DFT results

At the LDA on r2SCAN+rVV10 geometries level, a free-standing (110) film of 7 cation layers cut from cubic (Fm-3m) HfO2 (bare, held to its symmetry) (remark: not checked against measurements; keeps its phase only while its symmetry is held) shows a surface energy (mean of both faces) of 1.8 J/m2, a ΔE$_{tot}$ w.r.t. the bulk P21/c phase of 736.6 meV per cation and a size of the vacuum-level shift from one face to the other of 0.00 eV.
According to one-shot HSE06 on r2SCAN+rVV10 orbitals and geometries, a free-standing (011) film of 8 cation layers cut from polar orthorhombic (Pca21) ZrO2 (polar axis c, with 3 H2O taken up on each face and 1 × (H⁺ taken off on the positive face and H⁺ added on the negative face) per 38 Å² cell) (remark: not checked against measurements) has a surface energy (mean of both faces, relative to the crystal and free H2O at 0 K) of -0.1 J/m2, an energy with respect to the bulk monoclinic (P21/c) phase and isolated H$_2$O at 0 K of 42.6 meV per cation and a polymorph energy of the bulk from which the slab was cut, measured from the monoclinic (P21/c) bulk of 62.4 meV per cation.
According to LDA on r2SCAN+rVV10 geometries, a slab model of the antipolar orthorhombic Pbca Hf$_{0.5}$Zr$_{0.5}$O$_2$ (001) surface (free-standing, 6 cation layers) (indexed on a 10.0 × 5.2 × 5.1 Å cell, Hf and Zr in alternate planes, with 2 H2O taken up on each face per 53 Å² cell) (remark: the same calculation in r2SCAN+rVV10 missed its lab check) has a surface energy (mean of both faces, relative to the crystal and free H2O at 0 K) of 0.5 J/m2 and a reaction energy per H$_2$O taken up by the bare film (negative if exothermic) of -2.527 eV.
According to one-shot HSE06 on r2SCAN+rVV10 orbitals and geometries, a free-standing (01-11) film of 4 cation layers cut from hexagonal (P-3m1) La2O3 (indexed on a 3.9 × 3.9 × 6.1 Å cell, bare) (remark: not checked against measurements) has a surface energy (mean of both faces) of 0.7 J/m2 and an energy relative to the bulk hexagonal (P-3m1) phase of 285.9 meV per cation.